DFT results

formula	case	theory	remark	result
pristine (0001) facet of β-phase Si3N4	Ru atom (bonded to 7 C, and to N and Si of the surface) of intact adsorbed RuCp2, coverage 0.67 per nm²	r2SCAN ΔSCF on r2SCAN+rVV10 geometries	not checked against measurements; the surface is metastable, as it has a lower form; partly dissociated, with a bond stretched by over 18%; less sure, as electrons probably drifted into a level that the hole pulls down; less sure for a transition metal in a compound	core-level Ru 3d5/2 binding-energy shift (relative to Ru bonded to 10 C in gaseous RuCp2) 0.85 eV; final-state (screening) part of the Ru 3d5/2 shift (relative to Ru bonded to 10 C in gaseous RuCp2) -1.60 eV
hydroxylated monoclinic ZrO2(-111), with 4.5 bridging OH per nm²	Ru atom (bonded to 7 C) of intact adsorbed tricarbonyl(1,3-cyclohexadiene)ruthenium, coverage 0.75 per nm²	PBEsol ΔSCF on r2SCAN+rVV10 geometries	not checked against measurements; less sure for a transition metal in a compound	core-level Ru 3d5/2 binding-energy shift (relative to Ru bonded to 7 C in gaseous Ru(chd)(CO)3) -0.51 eV
(101) face of alpha-cristobalite SiO2 carrying 4.9 hydroxyls per square nanometre as single silanols	Ru atom (in HORu; bonded to O, and to 2 O of the surface) of the adsorbed product of the step O-Ru(EtCp)* + H2O + H2O → O-Ru(OH)* + EtCpH + H2O (earlier: Ru(EtCp)(dmpd) binds at O-H and loses dmpd as Hdmpd; dmpd = 2,4-dimethylpentadienyl), coverage 0.61 per nm²	r2SCAN ΔSCF on r2SCAN+rVV10 geometries	not checked against measurements; the product may have lower forms; less sure, as electrons probably drifted into a level that the hole pulls down; about the mean of a spin-split line; functionals disagree widely; less sure for a transition metal in a compound	core-level Ru 3d5/2 binding-energy shift (relative to Ru bonded to 10 C in gaseous Ru(EtCp)(dmpd)) 3.37 eV; final-state (screening) part of the Ru 3d5/2 shift (relative to Ru bonded to 10 C in gaseous Ru(EtCp)(dmpd)) 0.65 eV